Simulation summary

Within SCAN+rVV10, a neutral aluminum-on-iron antisite defect (Al_Fe) in Fe2Al3 in #139 (25-atom cell, Fe-rich) (remark: doubtful: it includes the strain energy of another functional's geometry) is found to have a defect formation energy of 1.24 eV.